Calculated properties

Crystal  Symmetry  System  Theory  Result
KVCl6  F-43m  neutral vacant chlorine site (Va_Cl), cell size N_atoms = 32  HSE12s  net spin moment of the cell 1 μB; largest spin moment on one atom 1.075 μB
Ba5Sr2Au2  P-3m1  -  MACE-MPA-0 (machine-learned potential)  bulk modulus 10 GPa